Simulation summary

PBEsol+DMFT at 600 K with a fixed double counting, paramagnetic predicts that hexagonal Mn5Si3 (double counting: fixed, kelvin: 600) has a paramagnetic DMFT band gap of 0.0 eV, a largest long-time local moment (z component, paramagnetic DMFT) of 2.6 Bohr magnetons and a highest DMFT-calculated instantaneous local moment along the quantization axis of 3.04 Bohr magnetons. Experiment gives Mn5Si3 (P63/mcm) a band gap of 0 eV (metallic, no gap).